PW91 predicts that GaAlBi2 in P3m1, No. 156 (-4.5% axial strain in the [0001] direction) has a density of states within about 0.2 eV of the Fermi level of 0.061 states/eV per atom.
PBEsol predicts that Ag3BO3 in R32, No. 155 (-2.4% axial strain in the [0001] direction) (remark: doubtful: the average over energy may be far from the value at the Fermi level itself, and can even change the other way) has a density of states within about 0.2 eV of the Fermi level of 0.230 states/eV per atom.
r2SCAN gives Mn3Fe3GaGe in P4mm (+1.5% biaxial strain in the (001) plane) a density of states within about 0.2 eV of the Fermi level of 0.784 states/eV per atom, a spin polarisation near the Fermi level of -68.22 % and a largest spin moment on one atom of 3.043 μB.
r²SCAN+rVV10 predicts that BaGa2Al2 in C2/m (remark: doubtful) has a density of states within about 0.2 eV of the Fermi level of 0.244 states/eV per atom.
PBE gives HfTiFe2H2 in Amm2 (+1.6% biaxial strain in the (001) plane, other dimensions held) a density of states within about 0.2 eV of the Fermi level of 0.788 states/eV per atom, a spin polarisation near the Fermi level of -15.00 %, an energy relative to the unstrained cell of 6.368 meV/atom and a mean in-plane stress, positive in tension of 5.940 GPa.
PBEsol predicts that PdH in Fm-3m, No. 225 ((001) biaxial strain, ε∥ = +1.6%, ε⊥ = 0) has a density of states within about 0.2 eV of the Fermi level of 0.242 states/eV per atom, a mean Fermi velocity of 7.538 10⁵ m/s, an energy relative to the unstrained cell of 5.133 meV/atom and a mean in-plane stress, positive in tension of 6.176 GPa.
PBE+D2 gives fcc Ag a density of states within about 0.2 eV of the Fermi level of 0.270 states/eV per atom and a mean Fermi velocity of 14.04 10⁵ m/s.
PBE+rVV10L gives α-MnTe (remark: doubtful) a density of states within about 0.2 eV of the Fermi level of 0.173 states/eV per atom.
LDA gives MnFe2Ni3 in P4/mmm, No. 123 ((001) biaxial strain, ε∥ = +1%, ε⊥ = 0) a density of states within about 0.2 eV of the Fermi level of 1.126 states/eV per atom, a spin polarisation near the Fermi level of 2.37 %, a largest spin moment on one atom of 2.381 μB and a mean in-plane stress, positive in tension of 5.001 GPa.
WC predicts that Ta6PtPd in P4/mmm, No. 123 has a density of states within about 0.2 eV of the Fermi level of 0.948 states/eV per atom.
PBE gives LaNiBN in P4/nmm, No. 129 ((100) biaxial strain, ε∥ = +3%, ε⊥ = 0) a density of states within about 0.2 eV of the Fermi level of 0.478 states/eV per atom, an energy relative to the unstrained cell of 21.23 meV/atom and a mean in-plane stress, positive in tension of 8.508 GPa.
PBEsol gives MgCu2-type BaPd2 (remark: doubtful) a density of states within about 0.2 eV of the Fermi level of 0.230 states/eV per atom.
PBE gives AuPtCd2Pb2 in F222, No. 22 (remark: doubtful) a density of states within about 0.2 eV of the Fermi level of 0.494 states/eV per atom.
r2SCAN predicts that TaTiSi2 in Cmmm, No. 65 (remark: doubtful) has a density of states within about 0.2 eV of the Fermi level of 0.488 states/eV per atom.
PBE predicts that In3N2As in I-4m2, No. 119 has a density of states within about 0.2 eV of the Fermi level of 0.164 states/eV per atom, a shear modulus (Hill average) of 27.67 GPa, a Young's modulus (Hill average) of 74.97 GPa, an elastic constant C11 of 123.2 GPa, an elastic constant C12 of 66.77 GPa and an elastic constant C13 of 74.25 GPa.
LDA predicts that Mn3PdFe3 in R3, No. 146 (remark: doubtful) has a density of states within about 0.2 eV of the Fermi level of 1.372 states/eV per atom.